Computed values

1. unsupported 8-cation-layer (101) slab cleaved from ferroelectric o-ZrO₂ (Pca21), polar axis c, at +1.5% biaxial strain, with 1 × (OH⁻ added on the positive face and H⁺ added on the negative face) per 38 Å² cell: r²SCAN+rVV10 (remark: the same calculation in HSE06 missed its lab check; sensitive to the arrangement of H; the k-mesh can miss a band edge) ionization energy from the bulk VBM at the positive polar surface 7.42 eV, bulk-referenced ionization potential of the negatively polarized surface 5.98 eV
2. Ga-Nb co-doped m-Hf₀.₅Zr₀.₅O₂ (P21/c), 12.5 cat% Ga and 12.5 cat% Nb, stress-free, one quasi-random Hf12Zr12Ga4Nb4O64 cell: r²SCAN+rVV10 effective coordination of Nb atoms 6.2, average bond length of Nb 2.026 angstrom, effective coordination of O atoms 3.2, average bond length of O 2.096 angstrom
3. β-Si₃N₄ (0001) facet functionalized with NH₂ at 6.0/nm² and NH at 6.0/nm², C atom (bonded to 3 H and C; one of 2 alike) of intact adsorbed ZnEt2, coverage 0.67 per nm²: HSE06 ΔSCF on r²SCAN+rVV10 geometries (remark: its lab check passed, but had no case like this) C 1s XPS binding energy referred to the vacuum level of the surface before adsorption and calibrated to a single measured peak 288.59 eV
4. N₂O/Ru(0001): r²SCAN+rVV10//rev-vdW-DF2 (remark: the same calculation in rev-vdW-DF2 missed its lab check; some starts fell apart, so it may be short-lived) ΔE_ads (negative for stable adsorption) -1.47 eV, formation energy referenced to gas-phase NH₃, H₂O and H₂ 3.42 eV
5. interstitial H near the interface of SiO₂ on Si₀.₇₅Ge₀.₂₅(001) strained to Si, 3.9 Å into the Si0.75Ge0.25 from interface 2, bonded to 2 Si at charge +1, bonded to 1 Si at charge -1: DFT-HSE06 (remark: one site in one model) net spin magnetic moment in charge state -1 0.00 Bohr magnetons, shortest interatomic distance from the H atom to a bonded neighbour, Si, charge state -1 1.614 angstrom, intrinsic atomic orbital charge, H atom, q = -1 -0.22 e
6. wurtzite GaN (space group P63mc): DFT-HSE06 on-site force constant of N along the softest direction 19.4 eV/Å², middle eigenvalue of the on-site force-constant matrix of N 19.7 eV/Å², on-site spring constant k_max of nitrogen in the direction of greatest stiffness 19.7 eV/Å²
7. a shorted capacitor of polar (Pca21) Hf0.5Zr0.5O2 (001) between W(110) electrodes, 8 cation planes thick, ordered alloy, bcc W strained to fit the film, abrupt single-domain model, polarization counted from cubic fluorite, with 1/2 O added for each outermost cation at its top interface, polarized away from the top interface: PBEsol on r²SCAN+rVV10 geometries (remark: the same calculation in HSE06 missed its lab check) conduction-band offset from the electrode Fermi level (P away from the interface) 1.43 eV, n-type SBH (polarization into the interface) 1.61 eV, p-type SBH (polarization away from the interface) 2.61 eV, depth of the valence-band maximum below the electrode Fermi level (P toward the interface) 2.43 eV
8. the reaction Ir(Cp)* + H* → Ir* + CpH* on Ir(111): RPBE//rev-vdW-DF2 (remark: this method puts whole depositions too far uphill) reaction energy with each species adsorbed separately 1.53 eV
9. dissociation of aqueous [NbO(H₃SiO₄)(OH)₂(H₂O)₂] into H⁺ and [NbO(H₃SiO₄)(OH)₃(H₂O)]⁻, ligand, in any protonation state: silicate: PBE0-D3(BJ)/SMD//B3LYP-D4 with 12 explicit outer waters (remark: the same calculation in ωB97M-V/SMD missed its lab check; the method's mean absolute error on like measurements is 2.2 log units) pKa (25 °C) 5.6
10. Cl-passivated Si(001)-(2×1), reaction Ge2H6(g) + Cl* → GeH3* + GeH3Cl(g) (exchange with a surface group; the two bonds swap partners) at a surface Si atom, 2.36 nm² cell: transition-state theory on ωB97M-V//r²SCAN+rVV10 (remark: not checked against measurements) log10 of the gas-surface reaction rate in s⁻¹ per free site at a reactant gas pressure of 1 Torr and 400 °C -15.0, log10 of the gas-surface reaction rate in s⁻¹ per free site at a reactant gas pressure of 1 Torr and 600 °C -11.2, log10 of the gas-surface reaction rate in s⁻¹ per free site at a reactant gas pressure of 1 Torr and 800 °C -8.7, log10 of the gas-surface reaction rate in s⁻¹ per free site at a reactant gas pressure of 1 Torr and 1000 °C -7.0, log10 of the surface reaction rate constant in s⁻¹, starting from the adsorbed state, at 400 °C -6.4, log10 of the surface reaction rate constant in s⁻¹, starting from the adsorbed state, at 600 °C -2.3
11. gas-phase ion-pair formation e⁻ + P(tBu)Cl2 → P(tBu)Cl⁺ + Cl⁻ + e⁻: r²SCAN-D4//ωB97X-D3(BJ) (remark: not checked against measurements) reaction threshold energy from thermochemistry at 0 K 7.66 eV
12. tetragonal perovskite TiBaO₃, Cu_Ti center: DFT-r2SCAN (remark: the perfect host is probably unstable at 0 K) QTAIM charge of the Cu atom with the defect in the -1 charge state 1.42 e, QTAIM charge of the Cu atom with the defect in the -2 charge state 1.23 e, QTAIM charge of the Cu atom with the defect in the -3 charge state 0.87 e
13. Na-Sc co-doped wurtzite ZnO with 4.17% Na and 4.17% Sc on the cation sites, stress-free, one quasi-random Zn44Na2Sc2O48 cell, single domain: DFT-r2SCAN (remark: not checked against measurements) e33 1.36 C/m2, e31 -0.61 C/m2, e15 -0.46 C/m2, e31,f -1.37 C/m2
14. monoclinic RuLaSi₂ (space group #11), r2SCAN structure, axes b < a < c: HSE06 + Boltzmann transport with a constant mean free path (remark: the same calculation in r2SCAN missed its lab check; a component's sign depends on the scattering that is assumed) direction-averaged ordinary low-field Hall coefficient R_H at 295 K (negative for electrons) 2.14 ×10⁻¹⁰ m³/C
15. TiN(001)/HfO₂(010)/TiN(001) heterostructure with HfO₂ in the monoclinic phase, O atom (bonded to 3 Hf at 2.08 to 2.12 Å; 3.1 Å from the defect's centre; 4.3 Å into the monoclinic HfO2(010) from the electrode's outer plane) at N on O's site (4.3 Å into the monoclinic HfO2(010) from the electrode's outer plane) in a stack: LAK ΔSCF on r²SCAN geometries (remark: atoms' shifts narrowly missed their lab check; one small model of the interface; the stack has a lower, rebuilt form; includes a wider rearrangement of the stack; the oxide's binding energies are probably too high) O 1s CEBE (zero at E_F, scale calibrated to one measured line) 531.81 eV
16. CH₃C(CH₂)O(a) → CH₃CO(a) + CH₂(a) on the molybdenum (110) surface: rev-vdW-DF2 (remark: not checked against measurements) reaction energy with each species adsorbed separately -0.19 eV
17. monoclinic (P21/c) ZrO2 with Ga on 6.25% of the cation sites and Nb on 6.25% of the cation sites, stress-free, one quasi-random Zr28Ga2Nb2O64 cell: DFT-PBEsol (remark: not checked against measurements) average ion-clamped dielectric constant ε_∞ 5.38
18. bixbyite In2O3 (space group Ia-3), Fe on In's site, on the In site with 6 O neighbours at a mean 2.18 Å, net spin 3 μB at charge +2 and 4 μB at charge +1, in a metastable form at charge +1: HISS (remark: a lower electronic state was found; the host also self-traps holes; such barriers missed their lab check, and real ones can be far lower) classical thermal barrier for hole capture from the 1D configuration-coordinate model, starting charge state +1 0.05 eV, Marcus barrier for valence-band hole capture by the +1 charge state 0.07 eV
19. monoclinic ZrHfO₄ (space group #4), Nᵢ center, an ordered alloy: DFT-HSE06 (remark: a lower state may be missing; a further charge may be stable; this method missed its lab check) highest thermodynamically stable charge state 3 e, lowest value of q among the stable charge states -3 e
20. gaseous Ta(allyl)Cl3, name: (allyl)trichlorotantalum: ωB97M-V//ωB97X-D3(BJ) (remark: not checked against measurements) AEA 2.25 eV
21. 4-atom titanium nucleus on the clean ZrN(100) surface, lowest flat-lying form: r²SCAN+rVV10 (remark: its magnetic state differs between methods) shortest Ti-Ti distance in the cluster 2.85 angstrom, shortest bond length to surface N 1.98 angstrom, cluster net charge from Bader analysis 1.14 e, cluster net spin magnetic moment from Hirshfeld analysis 5.2 Bohr magnetons, adhesion energy of the cluster to the support, without cluster relaxation energy (positive = attractive) 11.73 eV
22. amorphous InGaZnO4 of low density (4.75 g/cm³), O atom (bonded to 1 In, 1 Ga and 1 Zn; 3.16 Å from the defect) at an O vacancy holding one H (charge +1; as H on metal; the missing O was bonded to 1 In and 2 Ga; nearest metals In at 2.0 Å, Ga at 2.7 Å, Ga at 2.9 Å, Zn at 3.2 Å and Zn at 3.3 Å): LAK on r²SCAN geometries (remark: such values missed their lab check; a learned potential made the glass; includes a lasting rearrangement of the glass) ¹⁷O quadrupole coupling constant (C_Q) 4.26 MHz
23. the gas-phase ligand exchange MoO2Br2 + Al(CH3)3 → MoO2(CH3)Br + Al(CH3)2Br: r²SCAN-D4//ωB97X-D3(BJ) (remark: not checked against measurements; the saddle lies below the separated products) activation enthalpy at 298 K relative to the separated reactants on the singlet surface -45.8 kJ/mol
24. gaseous SiCl3(OCH2CF3)⁻, doublet, anion of: trichloro(2,2,2-trifluoroethoxy)silane: ωB97X-D3(BJ) Hirshfeld charge q(Si) 0.22 e, algebraically smallest Hirshfeld charge of an individual chlorine atom -0.34 e, highest net charge on an individual chlorine atom from Hirshfeld population analysis -0.23 e, Hirshfeld charge on the 2,2,2-trifluoroethoxo ligand -0.33 e, Hirshfeld ρ_s(Si) 0.54, min. Hirshfeld spin on one Cl atom 0.06
25. wurtzite AlN with hafnium substituted on 6.25% of cation sites and a compensating cation-vacancy concentration of 2.08% of cation sites, stress-free, one quasi-random Al44Hf3N48 cell: HSE06 on r²SCAN+rVV10 geometries (remark: this method missed its lab check) calculated bandgap (counting any defect levels) 3.9 eV
26. perovskite CaTiO₃ with 4 Ti replaced by Sn in a supercell of 8 formula units, one quasi-random cell, stress-free, space group P1: DFT (LDA) (remark: not checked against measurements) calculated bandgap 3.1 eV
27. MgO(111) (hydroxylated, bridging OH: 13.1 nm⁻²), Al atom (bonded to 3 Cl, and to 3 O of the surface) of intact adsorbed AlCl3, coverage 1.09 per nm²: HSE06 ΔSCF on r²SCAN+rVV10 geometries (remark: its lab check passed, but had no case like this; its calibration, in a metal, may not carry over) Al 2p3/2 XPS binding energy referred to the vacuum level of the surface before adsorption and calibrated to a single measured peak 77.15 eV
28. free pair of neutral nickel and krypton atoms, lowest electronic state found, head-on collision, by centre-of-mass energy: scalar-relativistic MP2 (remark: not checked against measurements; far from CCSD(T), as second order isn't enough) classical turning point at 1 eV 1.702 angstrom, classical turning point at 3 eV 1.620 angstrom, classical turning point at 10 eV 1.455 angstrom
29. TiSi (space group Pnma), F migration by the interstitial mechanism, in the fastest direction, along [010], under 1 bar of F2, as if the solution stayed dilute and no compound formed: r²SCAN+rVV10 + harmonic transition-state theory on rescaled r²SCAN geometries and vibrations (remark: not checked against measurements; beyond the dilute limit, so only a formal value) log₁₀[Φ/(atoms m⁻¹ s⁻¹)] at 100 °C 15.0, log₁₀[Φ/(atoms m⁻¹ s⁻¹)] at 400 °C 16.2, log₁₀[Φ/(atoms m⁻¹ s⁻¹)] at 800 °C 16.9
30. a-HfO₂ with an OH site density of 6.7 sites/nm², reaction [C4H10N]* + HfCl4 → Cl* + [C4H10N]HfCl3 at a full inhibitor layer of butylamine (bound by BuNH2 + OH* → C4H10N* + H2O; 4.2 per nm²), 1.19 nm² cell, gas at 10 Pa: transition-state theory on ωB97M-V//r²SCAN+rVV10 (remark: not checked against measurements; one patch of a glass that a learned potential made; with estimated vibrations) lg(k/s⁻¹) for the reaction starting from the adsorbed state, 250 °C 4.8
31. In-Ga-O in the amorphous phase (In:Ga at. ratio 2:1), In atom (neighbours O at 2.09, 2.10, 2.16 and 2.16 Å; H at 1.91 Å; nearest metal In at 3.19 Å; 1.91 Å from the defect) at interstitial H (charge -1; as H on metal; nearest metals In at 1.9 Å, In at 1.9 Å, Ga at 2.5 Å, Ga at 2.6 Å and In at 3.2 Å): LAK on r²SCAN geometries (remark: such values missed their lab check, which had only other elements; a learned potential made the glass; usually not the lowest form at this charge; includes a lasting rearrangement of the glass) QCC C_Q for In-115 260 MHz, electric-field-gradient (EFG) asymmetry η 0.56
32. aqueous reaction of the H₂F₃⁻ ion with B(OH)₂-OSi(OH)₃ (a model cluster for borosilicate glass) that breaks the B–O bond, 3 further explicit waters, etchant at 1 mol/L, associative path: ωB97M-V/SMD//B3LYP-D4 (remark: this method missed its lab check) ΔG_RC relative to isolated reactants (T = 25 °C) 7.8 kJ/mol, Gibbs energy of activation for TS1 measured from the separated reactants (B-F formation and H transfer, 25 °C) 34.8 kJ/mol, Gibbs energy change from the separated reactants to the first intermediate (adduct) at 25 °C 7.2 kJ/mol, Gibbs free energy of the second intermediate (adduct) relative to the separated reactants at 25 °C 20.5 kJ/mol, Gibbs energy ΔG of the B–O bond-breaking transition state TS3 at 25 °C referenced to infinitely separated reactants 22.8 kJ/mol, G(product complex) − G(separated reactants) at 25 °C -10.1 kJ/mol